Relaxed structures from a DFT study of these cases:
- a layer of atomic O on the Co/Si-terminated CoSi(100) surface; 5.1 O atoms/nm²
- subsurface interstitial O under the Co/Si-terminated CoSi(100) surface
- inward diffusion of O at the Co/Si-terminated CoSi(100) surface
- outward diffusion of O at the Co/Si-terminated CoSi(100) surface
- the transition state for diffusion of O into the Co/Si-terminated CoSi(100) surface

They can include metastable forms, forms that only their symmetry keeps from distorting, and reference structures, such as a clean host or a free molecule. Many lattices were held, and may come from another functional. Learned potentials proposed many of the starting structures, and made any amorphous part.

A slab (40 Co, 4 O and 40 Si atoms), relaxed in rev-vdW-DF2 with the first 24 atoms held:
84
Lattice="8.833 0 0 0 8.833 0 0 0 23.3" pbc="T T F"
Co 3.776 1.568 5.5
Co 8.193 1.568 5.5
Co 3.776 5.985 5.5
Co 8.193 5.985 5.5
Si 2.903 3.722 5.555
Si 7.319 3.722 5.555
Si 2.903 8.139 5.555
Si 7.319 8.139 5.555
Si 1.514 1.514 6.374
Si 5.93 1.514 6.374
Co 0.64 3.776 6.428
Co 5.056 3.776 6.428
Si 1.514 5.93 6.374
Si 5.93 5.93 6.374
Co 0.64 8.193 6.428
Co 5.056 8.193 6.428
Co 2.848 2.848 7.708
Co 7.265 2.848 7.708
Co 2.848 7.265 7.708
Co 7.265 7.265 7.708
Si 3.722 0.695 7.763
Si 8.139 0.695 7.763
Si 3.722 5.111 7.763
Si 8.139 5.111 7.763
Co 1.576 0.637 8.633
Co 5.992 0.632 8.634
Si 0.687 2.891 8.571
Si 5.107 2.891 8.569
Co 1.575 5.043 8.627
Co 5.996 5.041 8.633
Si 0.684 7.312 8.564
Si 5.11 7.311 8.563
Co 3.791 1.555 9.928
Co 8.197 1.551 9.924
Co 3.797 5.968 9.906
Co 8.188 5.967 9.916
Si 2.906 3.706 9.974
Si 7.326 3.703 9.982
Si 2.91 8.132 9.953
Si 7.319 8.131 9.98
Si 1.507 1.502 10.8
Si 5.943 1.493 10.8
Co 0.636 3.754 10.85
Co 5.072 3.764 10.849
Si 1.501 5.915 10.757
Si 5.935 5.914 10.789
Co 0.629 8.187 10.825
Co 5.057 8.196 10.843
Co 2.826 7.234 12.044
Co 2.845 2.832 12.106
Co 7.253 2.81 12.125
Co 7.217 7.242 12.107
Si 3.7 0.649 12.226
Si 3.732 5.097 12.182
Si 8.126 5.073 12.211
Si 8.15 0.676 12.262
Co 1.561 0.613 13.014
Si 5.135 2.881 12.994
Co 1.58 5.098 12.966
Si 0.708 7.312 12.966
Si 5.054 7.291 12.98
Co 6.02 0.584 13.09
Si 0.746 2.877 13.056
Co 5.999 5.02 13.07
Co 3.822 1.588 14.299
Co 3.672 5.999 14.301
Co 8.122 6.048 14.284
Co 8.163 1.689 14.396
Si 2.899 3.76 14.404
Si 7.152 8.141 14.74
Si 7.336 3.881 14.84
Si 2.721 8.431 14.848
Co 0.752 3.913 15.112
Si 1.474 6.081 15.122
Co 4.902 8.039 15.127
Co 0.495 8.126 15.08
Si 5.933 1.578 15.215
Co 5.008 3.657 15.176
Si 5.811 5.966 15.2
O 2.747 1.075 16.005
Si 1.338 2.002 15.982
O 6.274 0.152 16.143
O 0.131 0.882 16.102
O 6.359 4.647 16.203

A slab (40 Co, 4 O and 40 Si atoms), relaxed in rev-vdW-DF2 with the first 24 atoms held:
84
Lattice="8.833 0 0 0 8.833 0 0 0 23.3" pbc="T T F"
Co 3.776 1.568 5.5
Co 8.193 1.568 5.5
Co 3.776 5.985 5.5
Co 8.193 5.985 5.5
Si 2.903 3.722 5.555
Si 7.319 3.722 5.555
Si 2.903 8.139 5.555
Si 7.319 8.139 5.555
Si 1.514 1.514 6.374
Si 5.93 1.514 6.374
Co 0.64 3.776 6.428
Co 5.056 3.776 6.428
Si 1.514 5.93 6.374
Si 5.93 5.93 6.374
Co 0.64 8.193 6.428
Co 5.056 8.193 6.428
Co 2.848 2.848 7.708
Co 7.265 2.848 7.708
Co 2.848 7.265 7.708
Co 7.265 7.265 7.708
Si 3.722 0.695 7.763
Si 8.139 0.695 7.763
Si 3.722 5.111 7.763
Si 8.139 5.111 7.763
Co 1.577 0.63 8.63
Co 5.992 0.632 8.636
Si 0.691 2.892 8.564
Si 5.105 2.895 8.571
Co 1.578 5.049 8.632
Co 5.99 5.045 8.634
Si 0.684 7.311 8.562
Si 5.108 7.308 8.568
Co 3.781 1.552 9.918
Co 8.207 1.55 9.918
Co 3.791 5.966 9.918
Co 8.195 5.971 9.918
Si 2.915 3.711 9.973
Si 7.323 3.713 9.966
Si 2.907 8.119 9.969
Si 7.32 8.129 9.978
Si 1.513 1.497 10.793
Si 5.924 1.498 10.789
Co 0.643 3.777 10.812
Si 1.507 5.926 10.773
Si 5.926 5.906 10.807
Co 0.648 8.188 10.827
Co 5.053 8.153 10.846
Co 5.064 3.77 10.874
Co 2.845 2.813 12.106
Co 7.275 2.836 12.073
Co 2.818 7.23 12.092
Co 7.216 7.238 12.093
Si 3.701 0.634 12.173
Si 8.154 0.657 12.231
Si 3.744 5.096 12.207
Si 8.116 5.096 12.235
Co 5.936 0.602 12.92
Si 0.722 2.957 12.945
Si 5.179 2.825 13.039
Co 1.579 5.089 12.984
Si 0.631 7.305 12.978
Co 1.599 0.572 13.09
Co 6.004 4.996 13.128
Si 5.118 7.311 13.122
Co 3.717 1.517 14.266
Co 8.361 1.752 14.3
Co 3.672 5.937 14.327
Si 2.928 3.688 14.435
Co 8.048 6.09 14.361
O 6.787 0.742 14.692
Si 7.348 3.837 14.853
Si 2.762 8.225 14.855
Co 0.77 3.854 15.114
Si 1.445 6.003 15.118
Co 0.491 8.118 15.107
Si 1.553 1.656 15.246
Co 5.035 3.481 15.245
Si 5.789 5.84 15.293
Co 4.832 7.829 15.421
Si 7.174 8.073 15.573
Si 5.454 1.334 15.687
O 1.856 0.257 16.228
O 6.356 4.519 16.27
O 5.977 8.823 16.709

A slab (40 Co, 4 O and 40 Si atoms), relaxed in rev-vdW-DF2 with the first 24 atoms held:
84
Lattice="8.833 0 0 0 8.833 0 0 0 23.3" pbc="T T F"
Co 3.776 1.568 5.5
Co 8.193 1.568 5.5
Co 3.776 5.985 5.5
Co 8.193 5.985 5.5
Si 2.903 3.722 5.555
Si 7.319 3.722 5.555
Si 2.903 8.139 5.555
Si 7.319 8.139 5.555
Si 1.514 1.514 6.374
Si 5.93 1.514 6.374
Co 0.64 3.776 6.428
Co 5.056 3.776 6.428
Si 1.514 5.93 6.374
Si 5.93 5.93 6.374
Co 0.64 8.193 6.428
Co 5.056 8.193 6.428
Co 2.848 2.848 7.708
Co 7.265 2.848 7.708
Co 2.848 7.265 7.708
Co 7.265 7.265 7.708
Si 3.722 0.695 7.763
Si 8.139 0.695 7.763
Si 3.722 5.111 7.763
Si 8.139 5.111 7.763
Co 1.575 0.627 8.633
Co 5.993 0.629 8.638
Si 0.689 2.891 8.561
Si 5.107 2.895 8.567
Co 5.992 5.05 8.636
Co 1.573 5.053 8.626
Si 0.681 7.311 8.566
Si 5.109 7.308 8.566
Co 8.203 1.547 9.92
Co 3.787 1.551 9.918
Co 3.789 5.969 9.916
Co 8.182 5.979 9.931
Si 2.915 3.716 9.955
Si 7.316 3.707 9.961
Si 2.908 8.121 9.965
Si 7.316 8.127 9.996
Si 1.511 1.495 10.787
Si 5.929 1.495 10.793
Co 0.637 3.775 10.81
Si 1.512 5.924 10.768
Si 5.927 5.918 10.813
Co 0.638 8.181 10.846
Co 5.064 8.156 10.844
Co 5.062 3.772 10.856
Co 2.828 2.843 12.071
Co 7.262 2.831 12.076
Co 2.836 7.241 12.093
Si 3.709 0.656 12.151
Si 8.158 0.674 12.243
Si 3.736 5.093 12.198
Si 8.103 5.072 12.183
Co 7.206 7.254 12.181
Co 5.949 0.63 12.977
Si 5.159 2.836 13.019
Si 0.718 2.937 12.953
Co 1.578 5.077 12.985
Si 0.688 7.29 12.982
Co 1.602 0.575 13.054
Co 5.982 4.992 13.099
Si 5.051 7.322 13.087
Co 3.678 1.556 14.203
Co 8.339 1.718 14.313
Co 3.684 5.977 14.342
Co 8.129 5.952 14.274
Si 2.905 3.708 14.425
Si 7.078 7.934 14.595
Si 7.356 3.776 14.779
Si 2.885 8.209 14.766
O 6.775 0.793 14.975
Co 0.776 3.814 15.126
Co 0.493 8.068 15.096
Si 1.561 1.61 15.212
Co 4.995 3.499 15.197
Si 1.451 5.963 15.161
Si 5.828 5.765 15.291
Co 4.938 7.728 15.621
Si 5.289 1.342 15.771
O 1.887 0.129 16.117
O 6.406 4.425 16.227
O 5.241 0.189 16.927

A slab (40 Co, 4 O and 40 Si atoms), relaxed in rev-vdW-DF2 with the first 24 atoms held:
84
Lattice="8.833 0 0 0 8.833 0 0 0 23.3" pbc="T T F"
Co 3.776 1.568 5.5
Co 8.193 1.568 5.5
Co 3.776 5.985 5.5
Co 8.193 5.985 5.5
Si 2.903 3.722 5.555
Si 7.319 3.722 5.555
Si 2.903 8.139 5.555
Si 7.319 8.139 5.555
Si 1.514 1.514 6.374
Si 5.93 1.514 6.374
Co 0.64 3.776 6.428
Co 5.056 3.776 6.428
Si 1.514 5.93 6.374
Si 5.93 5.93 6.374
Co 0.64 8.193 6.428
Co 5.056 8.193 6.428
Co 2.848 2.848 7.708
Co 7.265 2.848 7.708
Co 2.848 7.265 7.708
Co 7.265 7.265 7.708
Si 3.722 0.695 7.763
Si 8.139 0.695 7.763
Si 3.722 5.111 7.763
Si 8.139 5.111 7.763
Si 0.69 7.289 8.527
Co 1.577 0.679 8.631
Co 5.984 0.65 8.629
Si 0.679 2.894 8.586
Si 5.104 2.894 8.574
Co 1.572 5.037 8.631
Co 5.993 5.037 8.623
Si 5.107 7.313 8.563
Co 3.792 1.571 9.941
Co 3.785 5.96 9.908
Co 8.167 5.968 9.918
Si 2.944 8.141 9.921
Co 8.193 1.525 9.986
Si 2.896 3.717 9.99
Si 7.321 3.714 9.985
Si 7.283 8.116 9.96
Co 0.735 8.172 10.61
Si 5.953 1.498 10.828
Si 1.499 5.942 10.775
Si 5.88 5.876 10.772
Co 5.048 8.227 10.833
Si 1.521 1.512 10.85
Co 0.639 3.793 10.854
Co 5.042 3.768 10.872
Co 2.866 7.277 12.042
Co 2.841 2.882 12.147
Co 7.242 2.902 12.12
Co 7.021 7.117 12.126
Si 3.752 0.703 12.253
Si 8.237 0.868 12.319
Si 3.724 5.123 12.258
Si 8.112 5.108 12.282
O 8.653 8.012 12.302
Si 5.14 2.909 13.033
Si 0.704 2.992 13.045
Si 5.01 7.361 13.047
Co 6.055 0.638 13.118
Co 1.554 5.163 13.053
Co 1.713 0.793 13.234
Co 5.96 5.028 13.176
Si 1.063 7.374 13.352
Co 3.814 1.662 14.345
Co 8.179 1.73 14.4
Co 3.647 6.097 14.407
Co 8.119 6.096 14.376
Si 2.879 3.8 14.541
Si 7.306 3.9 14.903
Si 7.294 8.297 14.854
Si 2.878 8.422 14.994
Co 4.991 3.707 15.248
Co 0.695 3.838 15.179
Co 5.012 8.111 15.21
Si 5.912 1.624 15.278
Si 1.508 1.737 15.334
Si 5.851 6.035 15.272
Si 1.426 5.953 15.384
Co 0.599 8.122 15.365
O 6.4 0.243 16.242
O 1.949 0.368 16.346
O 6.344 4.684 16.27

A slab (40 Co, 4 O and 40 Si atoms), relaxed in rev-vdW-DF2 with the first 24 atoms held:
84
Lattice="8.833 0 0 0 8.833 0 0 0 23.3" pbc="T T F"
Co 3.776 1.568 5.5
Co 8.193 1.568 5.5
Co 3.776 5.985 5.5
Co 8.193 5.985 5.5
Si 2.903 3.722 5.555
Si 7.319 3.722 5.555
Si 2.903 8.139 5.555
Si 7.319 8.139 5.555
Si 1.514 1.514 6.374
Si 5.93 1.514 6.374
Co 0.64 3.776 6.428
Co 5.056 3.776 6.428
Si 1.514 5.93 6.374
Si 5.93 5.93 6.374
Co 0.64 8.193 6.428
Co 5.056 8.193 6.428
Co 2.848 2.848 7.708
Co 7.265 2.848 7.708
Co 2.848 7.265 7.708
Co 7.265 7.265 7.708
Si 3.722 0.695 7.763
Si 8.139 0.695 7.763
Si 3.722 5.111 7.763
Si 8.139 5.111 7.763
Co 1.572 0.621 8.641
Co 5.995 0.633 8.635
Si 0.691 2.894 8.561
Si 5.107 2.894 8.568
Co 1.579 5.05 8.632
Co 5.994 5.048 8.632
Si 0.686 7.313 8.571
Si 5.106 7.309 8.562
Co 3.78 1.555 9.918
Co 8.21 1.554 9.91
Co 3.786 5.965 9.913
Co 8.215 5.968 9.913
Si 2.912 3.715 9.97
Si 7.325 3.709 9.962
Si 2.903 8.124 9.97
Si 7.324 8.126 9.987
Si 1.521 1.502 10.789
Si 5.917 1.493 10.798
Co 0.641 3.766 10.82
Co 5.067 3.786 10.848
Si 1.511 5.919 10.789
Si 5.938 5.919 10.786
Co 5.059 8.169 10.809
Co 0.619 8.197 10.913
Co 2.833 2.838 12.1
Co 7.258 2.815 12.07
Co 2.84 7.242 12.084
Co 7.222 7.202 12.093
Si 3.715 0.668 12.177
Si 8.172 0.705 12.239
Si 3.742 5.1 12.211
Si 8.14 5.079 12.221
Co 5.905 0.67 13.043
Si 0.689 2.904 12.973
Si 5.137 2.901 12.993
Co 1.591 5.035 13.005
Si 5.082 7.307 12.992
Co 1.598 0.605 13.095
Co 6.031 5.024 13.111
Si 0.765 7.258 13.085
O 7.524 0.03 13.915
Co 3.757 1.588 14.263
Co 3.71 6.009 14.332
Co 8.199 5.957 14.35
Co 8.17 1.811 14.384
Si 2.877 3.703 14.485
Si 2.904 8.262 14.719
Si 7.315 3.869 14.942
Co 0.722 3.729 15.146
Si 1.534 1.609 15.244
Co 4.967 3.656 15.201
Si 5.828 5.971 15.217
Co 5.023 8.092 15.152
Si 5.835 1.594 15.264
Si 1.562 5.79 15.255
Co 0.776 7.832 15.362
Si 7.421 7.905 15.359
O 6.42 0.221 16.217
O 1.996 0.251 16.216
O 6.312 4.643 16.252
